Simulation summary

Q: What does RPBE on r²SCAN geometries give for a Ca substitutional on Ti in titanium silicocarbide in P6_3/mmc (most stable of the symmetry-inequivalent sites) (remark: not checked against measurements)?
A: The solution energy (against bulk Ca and bulk Ti) is 3.00 eV.

Task: estimate the GGA-PBEsol result for the band of the symmetric N-H stretch of weakly hydrogen-bonded NH2 bonded to Si (3 modes per cell) at the reacting site before the step N-H* + RuCp2 → N-Ru(C5H5)* + CpH on (0001)-oriented β-Si3N4 with 6.0 NH2 and 6.0 NH surface species per nm² (1.5 nm² surface cell) (remark: not checked against measurements; rough, from few k-points).
Answer: infrared intensity (per cell, summed over both in-plane directions) 760 km/mol

Task: estimate the r²SCAN+rVV10 result for the reaction SiCl4 → SiCl3* + Cl* (dissociative adsorption) on bare Ge(100) showing the p(2×2) buckled-dimer structure (1.28 nm² supercell).
Answer: zero-point correction to the activation barrier (from the adsorbed state) -0.02 eV, zero-point correction to the transition-state energy (relative to the separated reactants) -0.01 eV, zero-point correction to the adsorption energy before reaction 0.01 eV and zero-point correction to the reaction energy (from the separated reactants to the product) 0.01 eV

Task: estimate the r²SCAN on r²SCAN+rVV10 geometries result for intact adsorbed CF3 on clean TiN(100) (surface concentration Γ = 0.86 nm⁻²).
Answer: work function with the adsorbate 3.58 eV

Task: estimate the HSE result for Te on O's site in bixbyite In2O3 in Ia-3 (net spin 1 μB at charge +3 and 0 μB at charge +2, in a metastable form at charge +3) (remark: it has rearranged away from the named sites; one charge is never the lowest (negative U); one vibration describes it poorly; such values missed their lab check).
Answer: Huang Rhys factor (charge +3, from the geometry of charge +2) 52, effective phonon energy (charge +3, along the +3/+2 configuration coordinate) 14 meV, Huang Rhys factor (charge +2, from the geometry of charge +3) 82, effective phonon energy (charge +2, along the +3/+2 configuration coordinate) 11 meV and emission width at 0 K (electron capture at charge +3) 0.35 eV

Q: What does r²SCAN+rVV10 give for a single Mg adatom at a B step (with a triangular microfacet) of Au(111)?
A: The distance to the nearest Au atom (at the step's foot) is 2.63 Å, the Bader charge (at the step's foot) is 1.50 e and the magnitude of its Hirshfeld spin moment (at the step's foot) is 0.00 μB.

Task: estimate the HSE06-D3(BJ)//r²SCAN+rVV10 result for the etch step *GeF + HF(g) → *GeF-F + H (on 1 O) (HF splitting its H-F bond) on fluorinated rutile GeO2(110) (5.6 nm⁻² terminal F, 5.6 nm⁻² bridging F) (cell area 1.07 nm²) (remark: other bonds change too; sensitive to the slab's thickness).
Answer: theoretical gap of the thin slab with its surface states (at the transition state) 3.92 eV

Task: estimate the harmonic transition-state theory on RPBE//rev-vdW-DF2 result for the reaction Al(N(CH3)2)2(dmap)* → Al(N(CH3)2)(dmap)* + N(CH3)2* on Al-terminated NiAl(100) (dmap: 1-dimethylamino-2-propoxide).
Answer: log10 of the forward rate constant in s⁻¹ (200 °C) 4.8, log10 of the forward rate constant in s⁻¹ (300 °C) 6.1, log10 of the forward rate constant in s⁻¹ (400 °C) 7.0, log10 of the backward rate constant in s⁻¹ (300 °C, per site at unit coverages) 1.7 and log10 of the reaction probability per collision from the gas (300 °C) -4.6